{"compound": "C15H15ClCuN3", "space_group": "Cmc21", "method": "r²SCAN+rVV10", "E_form [eV/atom]": 0.0}